r2SCAN+rVV10 gives CaNbO6Ta (No. 8) (remark: doubtful) an electron band mass of 1.51 m₀.